Calculated properties

Compound & Case & Theory & Remark & ΔE$_{inc}$ (negative if favourable) [eV] \\
\hline
clean InP(110) surface & reaction Bi (adatom) + P (top layer) → Bi (top layer) + P (adatom) (incorporation of an adatom), cell cross-section 1.47 nm² parallel to the surface & HSE06-D3(BJ)//r2SCAN+rVV10 & not checked against measurements & 0.54 \\
clean GaAs(110) & reaction Sn (adatom) + Ga (top layer) → Sn (top layer) + Ga (adatom) (incorporation of an adatom), 1.35 nm² cell & RPBE//r2SCAN+rVV10 & not checked against measurements & -0.11 \\